{"formula": "K4CdP2", "sg": "No. 166", "case": "uniaxially strained by -0.8% along [11-20]", "xc": "MS2", "mean electron effective mass [electron masses]": 0.29}
{"formula": "Al3PAs2", "sg": "No. 156", "xc": "DFT (PBE)", "mean electron effective mass [electron masses]": 0.32}
{"formula": "GeSi3O8", "sg": "No. 5", "case": "under biaxial strain of -0.5% in the (001) plane", "xc": "DFT (PBE)", "mean electron effective mass [electron masses]": 0.62}
{"formula": "Ti2N2O", "sg": "No. 36", "xc": "r2SCAN meta-GGA", "mean electron effective mass [electron masses]": 0.93}
{"formula": "GaAl5N6", "sg": "R3", "xc": "DFT (PBEsol)", "mean electron effective mass [electron masses]": 0.28}
{"formula": "SnHfSi2O8", "sg": "No. 44", "xc": "BLYP", "mean electron effective mass [electron masses]": 0.35}
{"formula": "B2PN", "sg": "P-4m2", "case": "-1.6% biaxial strain in the (001) plane", "xc": "PBE+D3", "mean electron effective mass [electron masses]": 0.27}
{"formula": "yttrium tantalate", "sg": "No. 115", "xc": "WC", "remark": "doubtful", "mean electron effective mass [electron masses]": 0.63}
{"formula": "K2IBr", "sg": "P4/mmm", "xc": "r2SCAN+D4", "mean electron effective mass [electron masses]": 0.33}
{"formula": "ScCu3Se3", "sg": "No. 148", "case": "under biaxial strain of -1.5% in the (0001) plane", "xc": "vdW-DF-cx", "mean electron effective mass [electron masses]": 0.25}
{"formula": "α-selenium monobromide", "case": "at a pressure of 4 GPa", "xc": "r2SCAN meta-GGA", "mean electron effective mass [electron masses]": 0.37}
{"formula": "Li5BiO", "sg": "F-43m", "case": "at 8 GPa", "xc": "r2SCAN+D4", "mean electron effective mass [electron masses]": 0.15}
{"formula": "Mo2S3Se", "sg": "No. 156", "xc": "WC", "mean electron effective mass [electron masses]": 0.56}
{"formula": "α-quartz SiO2", "sg": "P3221", "case": "-0.5% biaxial strain in the (0001) plane", "experimental value": "SiO2 (amorphous): electron mass = 0.5 m_e (film, tunnelling effective mass, thermally grown thin oxide, Fowler-Nordheim tunnelling)", "xc": "DFT (PBE)", "remark": "doubtful: the differences between the cells may be largely numerical noise or rounding", "mean electron effective mass [electron masses]": 0.53}
{"formula": "spinel magnesium orthosilicate", "xc": "PBEsol+D3(BJ)", "mean electron effective mass [electron masses]": 0.39}
{"formula": "AgBiSeTe", "sg": "No. 160", "xc": "rSCAN", "remark": "doubtful: the k-points may have missed a band edge, or a crossing of bands", "mean electron effective mass [electron masses]": 0.34}
{"formula": "Sn2Ge2SeTe3", "sg": "Cm", "case": "-2% uniaxial strain along [001]", "xc": "revPBE", "remark": "doubtful", "mean electron effective mass [electron masses]": 0.27}
{"formula": "monoclinic strontium zinc tungstate", "xc": "GLLB-SC", "remark": "doubtful", "mean electron effective mass [electron masses]": 2.76}
{"formula": "In2Sn2O7", "sg": "Fd-3m", "xc": "rev-vdW-DF2", "mean electron effective mass [electron masses]": 0.14}
{"formula": "rocksalt strontium telluride", "case": "under biaxial strain of +0.8% in the (001) plane", "xc": "DFT (PBE)", "remark": "doubtful", "mean electron effective mass [electron masses]": 0.32}
{"formula": "Mg2TiSiO6", "sg": "No. 8", "case": "in the unit cell of Mg2SiGeO6", "xc": "AM05", "mean electron effective mass [electron masses]": 1.69}
{"formula": "BiSb3Se4Te2", "sg": "No. 160", "xc": "DFT-LDA", "remark": "doubtful: the gap is so narrow that the bands may be inverted", "mean electron effective mass [electron masses]": 0.12}
{"formula": "demicheleite-(I) (bismuth sulfoiodide)", "xc": "r2SCAN+rVV10", "mean electron effective mass [electron masses]": 0.35}
{"formula": "K5LiF6", "sg": "No. 164", "xc": "DFT (PBEsol)", "mean electron effective mass [electron masses]": 0.56}